Computed values

r2SCAN+rVV10 run on ScGeTe (P4/nmm, #129) finished: density = 6.18 g/cm³, energy above competing phases = 113 meV/atom, cohesive energy = 4.49 eV/atom, states at Fermi level = 0.47 per eV per atom
r2SCAN+U run on CoNi3BaO8 (R-3m, #166) finished: density = 4.85 g/cm³, states at Fermi level = 0.297 per eV per atom
r2SCAN+rVV10 run on TlPt2S3 (P-3m1) finished: density = 8.98 g/cm³, energy above competing phases = -34 meV/atom, cohesive energy = 4.50 eV/atom
DFT-r2SCAN run on Al2Mg2LiPTe4 (C222_1, #20) finished: density = 3.73 g/cm³, energy above competing phases = 90 meV/atom, cohesive energy = 3.29 eV/atom
DFT-r2SCAN run on Mg9Te2Se5S2 (Pmn2_1, #31) finished: density = 3.20 g/cm³, energy above competing phases = 33 meV/atom, cohesive energy = 3.53 eV/atom
DFT-r2SCAN run on bismuth trioxide (P2_12_12, #18) finished: density = 8.57 g/cm³, energy above competing phases = 33 meV/atom, cohesive energy = 3.87 eV/atom [experimental value: Bi2O3 (P21/c): cohesive energy 1735.6 kJ/mol (298.15 K, enthalpy of atomisation at 298 K); Bi2O3 (monoclinic, P21/c): density 9.2 g/cm³]
r2SCAN+rVV10 run on Bi12MoSb11Te36 (P1) finished: density = 7.00 g/cm³, energy above competing phases = 15 meV/atom, cohesive energy = 2.82 eV/atom
r2SCAN+rVV10 run on Zr2N2Po (P-3m1, #164) finished: density = 8.06 g/cm³, energy above competing phases = 64 meV/atom, cohesive energy = 6.37 eV/atom, states at Fermi level = 0.17 per eV per atom